DFT results

HgCd2F6 [P-6], interstitial H; the study of a defect in HSE06 (with r2SCAN+rVV10's lattice and size correction); HSE06 formation energy of H_i⁺ at the VBM (H2 gas reference) -3.00 eV